Calculated properties

ScNi2Si3 (I4/mmm) / r²SCAN (remark: the magnetic order is undecided) / highest magnetic moment on any atom: 0.34 Bohr magnetons / magnetization: 0.05 T / absolute spin polarisation at the Fermi level: 4 % / energy of the lowest non-ferromagnetic order relative to the ferromagnetic state: 0.0 meV per magnetic atom
Fe2Pd3CuAl6 (P4/mmm), (1 0 6) surface / r²SCAN / work function Φ: 4.76 eV